Calculated properties

PBEsol on HSE06 geometries run on alpha-alumina (space group R-3c), N_i, charge +2, spin 1/2, about C1 symmetry (remark: a lower, rearranged state exists) finished: total aluminum spin population = 0.04 electrons, total nitrogen spin population = 0.60 electrons, total oxygen spin population = 0.36 electrons